DFT results

r2SCAN+rVV10 run on CuGa4AlTe8 (space group P-42m) (remark: without LO-TO splitting) finished: highest phonon wavenumber at q = 0 (without LO–TO splitting) = 319 cm^-1
r2SCAN run on Zr3Y4O12 (space group P1, #1) (remark: without LO-TO splitting) finished: highest phonon wavenumber at q = 0 (without LO–TO splitting) = 712 cm^-1
r2SCAN run on KHC3O2 (space group P21/c, #14) (remark: without LO-TO splitting) finished: highest phonon wavenumber at q = 0 (without LO–TO splitting) = 3121 cm^-1
r2SCAN run on L21 FeCo2Ge (remark: without LO-TO splitting) finished: highest phonon wavenumber at q = 0 (without LO–TO splitting) = 252 cm^-1
r2SCAN+rVV10 run on Sr5Sn2P6 (space group Pbam) (remark: without LO-TO splitting) finished: highest phonon wavenumber at q = 0 (without LO–TO splitting) = 332 cm^-1
r2SCAN run on NH6CuSe2O6Cl (space group Pnma, #62) (remark: has imaginary modes; without LO-TO splitting) finished: highest phonon wavenumber at q = 0 (without LO–TO splitting) = 3412 cm^-1
r2SCAN run on NdP3O9 (space group C2221) (remark: without LO-TO splitting) finished: highest phonon wavenumber at q = 0 (without LO–TO splitting) = 1281 cm^-1
r2SCAN+U+rVV10 run on Mo2VSe2S4 (space group P3m1, #156) (remark: without LO-TO splitting) finished: highest phonon wavenumber at q = 0 (without LO–TO splitting) = 465 cm^-1
r2SCAN+U run on CaFe3O13P3 (space group P21/m, #11) (remark: without LO-TO splitting) finished: highest phonon wavenumber at q = 0 (without LO–TO splitting) = 1187 cm^-1
r2SCAN+U run on CoPt2O6 (space group P-31m) (remark: without LO-TO splitting) finished: highest phonon wavenumber at q = 0 (without LO–TO splitting) = 631 cm^-1
r2SCAN run on KPuO5C (space group P63/mmc, #194) (remark: without LO-TO splitting) finished: highest phonon wavenumber at q = 0 (without LO–TO splitting) = 1481 cm^-1
r2SCAN run on SrBiO5N (space group Cm, #8) (remark: without LO-TO splitting) finished: highest phonon wavenumber at q = 0 (without LO–TO splitting) = 1429 cm^-1
r2SCAN run on Cr3MnMg2S8 (space group R-3m, #166) (remark: without LO-TO splitting) finished: highest phonon wavenumber at q = 0 (without LO–TO splitting) = 379 cm^-1
r2SCAN run on Mn2Tb3C6 (space group P63/m, #176) (remark: without LO-TO splitting) finished: highest phonon wavenumber at q = 0 (without LO–TO splitting) = 1360 cm^-1
r2SCAN run on Zr3O3N2 (space group Cm, #8) (remark: without LO-TO splitting) finished: highest phonon wavenumber at q = 0 (without LO–TO splitting) = 794 cm^-1
r2SCAN run on DyCo2Si2 (space group I4/mmm) (remark: without LO-TO splitting) finished: highest phonon wavenumber at q = 0 (without LO–TO splitting) = 416 cm^-1
r2SCAN run on WSr3O6 (space group R-3, #148) (remark: without LO-TO splitting) finished: highest phonon wavenumber at q = 0 (without LO–TO splitting) = 785 cm^-1
r2SCAN run on WMgSr2N4 (space group Pmmn, #59) (remark: has imaginary modes; without LO-TO splitting) finished: highest phonon wavenumber at q = 0 (without LO–TO splitting) = 958 cm^-1
r2SCAN run on PdRhF6 (space group R-3) (remark: without LO-TO splitting) finished: highest phonon wavenumber at q = 0 (without LO–TO splitting) = 545 cm^-1
r2SCAN+rVV10 run on SrAu2Te2 (space group P-3m1) (remark: without LO-TO splitting) finished: highest phonon wavenumber at q = 0 (without LO–TO splitting) = 138 cm^-1
r2SCAN+U run on LiMnO(PO4) (space group P-1) (remark: without LO-TO splitting) finished: highest phonon wavenumber at q = 0 (without LO–TO splitting) = 1098 cm^-1
r2SCAN run on HfCrAgSe4 (space group Imma, #74) (remark: without LO-TO splitting) finished: highest phonon wavenumber at q = 0 (without LO–TO splitting) = 262 cm^-1
r2SCAN+rVV10 run on Hg2MgS3 (space group Cmc21, #36) (remark: without LO-TO splitting) finished: highest phonon wavenumber at q = 0 (without LO–TO splitting) = 357 cm^-1
r2SCAN+U run on BiNiO3 (space group P-1) (remark: without LO-TO splitting) finished: highest phonon wavenumber at q = 0 (without LO–TO splitting) = 559 cm^-1
r2SCAN run on Cu2CaF11 (space group I4/mcm, #140) (remark: has imaginary modes; without LO-TO splitting) finished: highest phonon wavenumber at q = 0 (without LO–TO splitting) = 677 cm^-1
r2SCAN run on wurtzite-stannite HgCu2GeS4 (remark: without LO-TO splitting) finished: highest phonon wavenumber at q = 0 (without LO–TO splitting) = 386 cm^-1
r2SCAN+rVV10 run on Sc4Te5S (space group C2/m) (remark: without LO-TO splitting) finished: highest phonon wavenumber at q = 0 (without LO–TO splitting) = 280 cm^-1
r2SCAN+rVV10 run on C4H14Cl4HgN2 (space group P21/c, #14) (remark: without LO-TO splitting) finished: highest phonon wavenumber at q = 0 (without LO–TO splitting) = 3347 cm^-1
r2SCAN+rVV10 run on SnMnZnCuSe4 (space group I-4, #82) (remark: without LO-TO splitting) finished: highest phonon wavenumber at q = 0 (without LO–TO splitting) = 221 cm^-1
r2SCAN+U run on V3BaO8 (space group P21/m, #11) (remark: without LO-TO splitting) finished: highest phonon wavenumber at q = 0 (without LO–TO splitting) = 1014 cm^-1
r2SCAN+U run on TiCsF4 (space group P4/nmm, #129) (remark: without LO-TO splitting) finished: highest phonon wavenumber at q = 0 (without LO–TO splitting) = 585 cm^-1
r2SCAN run on Li3PS4 (space group Pmn21, #31) (remark: without LO-TO splitting) finished: highest phonon wavenumber at q = 0 (without LO–TO splitting) = 561 cm^-1